| crystal | symmetry | system | theory | max. displacement of host atoms [Å] |
|---|---|---|---|---|
| Cs2AuBi | #63 | neutral point defect V_Cs, supercell size: 32 atoms | r²SCAN | 0.673 |